Computed values

At the PBEsol on rescaled r²SCAN geometries level, an additional Cl atom in a-Ru₇₂B₂₈ (averaged over structural models, half occupation of the deepest site at equilibrium with ideal-gas Cl₂) (remark: not checked against measurements; a most stable site has a host atom moved to another place, and a lower one may have been missed; a site's energy may be too low, if the glass itself settled; a cell of the glass isn't fully settled; a learned potential made the glass) shows a decadic logarithm of the 25 °C gas pressure in bars of 68.1, a decadic logarithm of the 100 °C gas pressure in bars of 56.4 and a decadic logarithm of the 400 °C gas pressure in bars of 35.4.
According to r²SCAN ΔSCF on r²SCAN+rVV10 geometries, a C atom (bonded to H and 2 C; one of 3 alike) of intact adsorbed Sc(MeCp)3 on (101) surface of α-cristobalite SiO₂ with a single-silanol density of 4.9 nm⁻² (areal coverage of 0.61 per square nanometer) (remark: not checked against measurements; partly dissociated, with a bond stretched by over 18%) has a core-level C 1s binding-energy shift (relative to C bonded to H, 2 C and Sc in gaseous Sc(MeCp)3, a mean over 3 such atoms) of -0.92 eV, an initial-state part of the C 1s shift (relative to C bonded to H, 2 C and Sc in gaseous Sc(MeCp)3, a mean over 3 such atoms) of -0.32 eV and a final-state (screening) part of the C 1s shift (relative to C bonded to H, 2 C and Sc in gaseous Sc(MeCp)3, a mean over 3 such atoms) of -0.60 eV.
According to rev-vdW-DF2, an ordered monolayer of the alkene C10H20 (C-H* + R-CH=CH2 → C-CH2CH2R*, R = octyl) on H-covered diamond(111) with one H per top C site (2-molecule cell, 5.21 molecules/nm²) (remark: this kind of calculation missed its lab check; such tilts were far too large) has an average inclination of the tails to the substrate normal of 19.5 °.
At the r²SCAN+rVV10 on rev-vdW-DF2 geometries level, an ordered monolayer of the thiol C10H5F17S (R-SH → RS* + ½ H2, R = 1H,1H,2H,2H-perfluorodecyl) on bare WC(0001), ending in W (1-molecule cell, 2.28 molecules/nm²) (remark: not checked against measurements) shows a reaction energy per molecule relative to the uncoated surface and gas-phase molecules (negative = favorable) of -3.64 eV and a WF of the uncoated surface of 5.15 eV.
According to r²SCAN+rVV10, the reaction N-H* + N-Ti(NH2)3* → (N)2Ti(NH2)2* + NH3 (condensation; following N-H* + TiCl4 → N-TiCl3* + HCl and then N-TiCl3* + NH3 → N-TiCl2(NH2)* + HCl and then N-TiCl2(NH2)* + NH3 → N-TiCl(NH2)2* + HCl and then N-TiCl(NH2)2* + NH3 → N-Ti(NH2)3* + HCl; the grafted Ti is bonded to one NH and one NH2 of the surface) on AlN(10-10), with one NH2 on each top Al and one H on each top N (0.93 nm² cell) has a theoretical E_LUMO − E_HOMO of the thin slab before the step (surface states counted) of 3.71 eV, a theoretical transition-state bandgap of the thin slab with surface states included of 3.44 eV and a theoretical thin-slab band gap including surface states after the reaction and removal of any gaseous product of 2.67 eV.
At the LAK on r²SCAN geometries level, an O atom (bonded to 3 Ga; 2.76 Å from the defect) at an O vacancy (charge 0; the missing O was bonded to 3 Ga; nearest metals Ga at 1.6 Å, Ga at 1.6 Å, Ga at 2.9 Å, Zn at 3.7 Å and Ga at 3.7 Å) in amorphous GaZnO_x (Ga/Zn = 5/1) (remark: such values missed their lab check; a learned potential made the glass) shows a ¹⁷O NMR quadrupolar coupling parameter C_Q of 5.02 MHz.
According to DFT (r2SCAN), a Zn atom (with a share of the trapped electrons; neighbours O at 2.01, 2.08 and 2.25 Å; nearest metal Zn at 2.52 Å; 2.78 Å from the defect) at interstitial H (charge -1; as a hydroxyl; nearest metals Zn at 2.5 Å, Zn at 2.5 Å, Zn at 2.8 Å, Zn at 2.9 Å and Ga at 3.0 Å) in amorphous Ga-Zn oxide (Ga:Zn = 1:5) (remark: such values missed their lab check; a learned potential made the glass; metals trap two of the electrons, and in HSE06 such forms are almost never as stable as charge +1; includes a lasting rearrangement of the glass) has a C_Q (e²qQ/h) of ⁶⁷Zn of -21.3 MHz and an EFG asymmetry parameter η of 0.36.
At the HSE06 on r²SCAN geometries level, a Zn atom (bonded to 4 O; 3.38 Å from the defect) at an O vacancy holding one H (charge -1; as H on metal; the missing O was bonded to 1 Ga and 2 Zn; nearest metals Zn at 1.4 Å, Ga at 1.8 Å, Zn at 2.0 Å, Zn at 3.4 Å and In at 3.6 Å) in amorphous phase of In-Ga-Zn-O with 1:1:4 cation stoichiometry (remark: such values missed their lab check; a learned potential made the glass; it may ionize in a larger cell; metals trap two of the electrons, and in HSE06 such forms are almost never as stable as charge +1; the sign means little, as η is near 1) shows a C_Q (e²qQ/h) of ⁶⁷Zn of -15.0 MHz.
According to RPBE//rev-vdW-DF2, the surface reaction SiH₃Cl(a) → SiH₂Cl(a) + H(a) on the Si termination of Mo₃Si(110) in the presence of 8.9 preadsorbed Si atoms per nm² (A = 1.35 nm²) has a reverse activation energy relative to the separately adsorbed products of 1.06 eV and an E_TS relative to the gas-phase reactant of 0.60 eV.
At the binary-encounter-Bethe (BEB) theory on G0W0 levels//ωB97X-D3(BJ) level, gaseous Hf(OMe)4(NMe3) (name: tetramethoxo(trimethylamine)hafnium) (remark: not checked against measurements) shows a peak electron-impact TICS of 36.7 Å² and an electron energy at the peak of the ionisation cross section of 78 eV.
At the DD-PBE0 on r²SCAN geometries level, interstitial Ni in amorphous Si₄O₅N₂ (q = +2, E_F = E_g/2 above the VBM, average of the lowest-energy sites of all cells) (remark: not checked against measurements; a learned potential made the glass) shows a solution energy (atomic Ni reference) of -0.90 eV.
At the DFT-LDA level, magnesium- and tin-codoped wurtzite GaN, with 12.5% and 12.5% of cation sites occupied, respectively (relaxed lattice parameters and positions (zero stress), one Ga₃₆Mg₆Sn₆N₄₈ SQS, no configurational averaging) (remark: not checked against measurements) shows a squared thickness-mode coupling factor k_t² of 3.3 %.
At the DFT (r2SCAN) level, an In atom (bonded to 6 O; 3.85 Å from the defect) at an O vacancy (charge 0; the missing O was bonded to 1 Ga and 3 Zn; nearest metals Zn at 1.6 Å, Ga at 1.7 Å, Zn at 2.3 Å, Zn at 2.5 Å and In at 3.2 Å) in amorphous phase of In-Ga-Zn-O with 3:2:1 cation stoichiometry (remark: such values missed their lab check, which had only other elements; a learned potential made the glass) shows a quadrupole coupling constant C_Q of ¹¹⁵In of 180 MHz and an EFG asymmetry parameter η of 0.61.
At the DFT (r2SCAN) level, a free-standing (110) slab, 2.92 nm thick, of Al₂Pt (Fm3̄m, no. 225) (thickness of 14 atomic planes) shows an electronic density of states at the Fermi energy, N(E_F) of 0.378 states/(eV atom).
According to LAK on r²SCAN geometries, an O atom (bonded to 3 In and 1 Zn; 3.24 Å from the defect) at interstitial H (charge -1; as a hydroxyl; nearest metals Zn at 2.5 Å, Ga at 2.7 Å, In at 2.7 Å, Zn at 2.7 Å and In at 2.9 Å) in amorphous phase of In-Ga-Zn-O with 3:1:1 cation stoichiometry (remark: such values missed their lab check; a learned potential made the glass; it may ionize in a larger cell; metals trap two of the electrons, and in HSE06 such forms are almost never as stable as charge +1) has a ¹⁷O NMR quadrupolar coupling parameter C_Q of -3.29 MHz.
According to rev-vdW-DF2, AlI3 adsorbed on Al-terminated Al3Ti(110) precovered with 15.0 F per nm² (1.4 nm² cell) (remark: this method missed its lab check on clean surfaces; the surface itself rearranges; it may split as it lands; an adsorbed state may be short-lived; the layer has a lower arrangement that the search missed; may include a further rebuilding of the surface; it binds differently on the clean surface) has an E_ads − E_ads(clean surface), positive if weaker of 1.29 eV.
At the PBEsol + Landauer transport level, W at the Σ17 (410)[001] symmetric tilt grain boundary in fcc Cu (substituting for Cu, 3.79 solute atoms per nm²) (remark: the same calculation in r2SCAN missed its lab check on pure metals' clean boundaries; may not be converged) shows a change in specific resistance relative to the clean grain boundary of 0.643 fΩ m², a resistance–area product (RA) of 0.771 fΩ m², a R̄ of 46.8 % and an area-normalized Landauer conductance of 0.6064 ×10¹⁵ S/m².
According to r²SCAN+rVV10, Ba-doped, O-deficient tetragonal Hf₀.₂₅Zr₀.₇₅O₂ (P42/nmc) with Ba on 3.12% of cation sites and compensating vacancies on 1.56% of O sites (relaxed lattice parameters and positions (zero stress), one Zr₂₄Hf₇BaO₆₃ SQS, no configurational averaging) has a crystal volume per cation-sublattice site of 33.86 Å^3.
At the rev-vdW-DF2 level, HF on Ru/Si-terminated CsCl-type RuSi(110) precovered with 15.4 F atoms per square nanometre (A = 0.97 nm²) (remark: this method missed its lab check on clean surfaces; the surface itself rearranges; the layer rearranges into a lower form than its reference; an adsorbed state may be short-lived; the layer has a lower arrangement that the search missed; the search may have missed a lower arrangement of the layer; may include a further rebuilding of the surface; the layer is metastable) shows an energy of adsorption (negative = exothermic) of -0.17 eV and an E_ads − E_ads(clean surface), positive if weaker of 0.01 eV.
At the DFT (r2SCAN) level, a perfect crystal of hcp Ru (pulled normal to (10-15) at 0 K with the lateral lattice held and no shear, in its smallest cell, which allows no slip, tension positive) shows an axial stress at an applied strain of 0% of -0.1 GPa, an axial stress at an applied strain of 3% of 17.6 GPa, an axial stress at an applied strain of 6% of 31.1 GPa, an axial stress at an applied strain of 9% of 40.7 GPa, an axial stress at an applied strain of 12% of 43.7 GPa and an axial stress at an applied strain of 12.75% of 41.9 GPa.
At the r²SCAN+rVV10 level, a freestanding (100)-oriented Hf₀.₅Zr₀.₅O₂ thin film 6 cation layers thick, cut from the ferroelectric orthorhombic Pca2_1 phase (P ∥ c, alternating Hf/Zr planes, 1×2 supercell, unpassivated, 2 Sc_Hf + 1 V_O per 51 Å² cell, dopants in the topmost cation layer of the face with the lower pre-doping vacuum level) (remark: this method missed its lab check; the doped film is only metastable with the dopants in the middle; includes a rearrangement of a face with the dopants in the middle) shows an E_seg (vs. film center, < 0 favorable) of -0.655 eV per Sc.
At the binary-encounter-Bethe (BEB) theory on G0W0 levels//ωB97X-D3(BJ) level, gaseous Ru(allyl)(CO)3 (name: (allyl)tricarbonylruthenium) (remark: not checked against measurements) shows an electron-impact total ionization cross section (TICS) at 8 eV of 0.0693 Å², an electron-impact total ionization cross section (TICS) at 10 eV of 0.574 Å², an electron-impact total ionization cross section (TICS) at 12 eV of 1.70 Å², an electron-impact total ionization cross section (TICS) at 15 eV of 3.58 Å², an electron-impact total ionization cross section (TICS) at 20 eV of 8.12 Å² and an electron-impact total ionization cross section (TICS) at 30 eV of 15.3 Å².
According to transition-state theory with Eckart tunneling on ωB97M-V//ωB97X-D3(BJ), gas-phase [Co(tmeda)Cl₂] + NH₂ ⟶ [Co(CH₃N(CH₂)CH₂CH₂N(CH₃)CH₃)Cl₂] + NH₃ (tmeda: tetramethylethylenediamine) (remark: not checked against measurements) has a log10 k at 100 °C (high-pressure limit, k in cm³ molecule⁻¹ s⁻¹) of -23.2, a log10 k at 200 °C (high-pressure limit, k in cm³ molecule⁻¹ s⁻¹) of -21.8, a log10 k at 300 °C (high-pressure limit, k in cm³ molecule⁻¹ s⁻¹) of -20.7 and a log10 k at 400 °C (high-pressure limit, k in cm³ molecule⁻¹ s⁻¹) of -19.9.
At the r²SCAN ΔSCF on r²SCAN+rVV10 geometries level, a surface O atom (bonded to 2 Hf, and to Al of the adsorbate; 1.4 Å below the adsorbate-free surface's top heavy atom) beside the adsorbed product of the step O-AlMe2* + H2O → O-AlMe(OH)* + CH4 (earlier: AlMe3 monomer binds at O-H and loses Me as CH4) on amorphous HfO2 with 6.7 OH per nm² (coverage 0.84 per nm²) (remark: its lab check passed, but had no case like this; one small patch, and a learned potential made the glass; the product may have lower forms) shows an O 1s core ionization energy (relative to the vacuum level of the surface with no adsorbate, calibrated using one experimental peak) of 535.10 eV, an O 1s binding energy shift relative to the substrate peak of 0.75 eV, an O 1s CLS in the initial-state approximation, relative to the substrate peak of 0.27 eV and an O 1s core-level shift from the substrate line (final-state part only) of 0.48 eV.